Simulation summary

Q: What does DFT-PBEsol give for SnErTe [P4/nmm]?
A: The shear modulus G is 38 GPa and the tensile modulus is 94 GPa.

Task: estimate the DFT-PBEsol result for Al1 In1 Rh1 Zr7 [P4/mmm].
Answer: shear modulus G 51 GPa and tensile modulus 132 GPa

Q: What does DFT (r2SCAN) give for ErRh3Si2 [Imma]?
A: The shear modulus G is 103 GPa and the tensile modulus is 262 GPa.

Task: estimate the DFT (r2SCAN) result for AlV3O6 [R-3].
Answer: shear modulus G 92 GPa and tensile modulus 240 GPa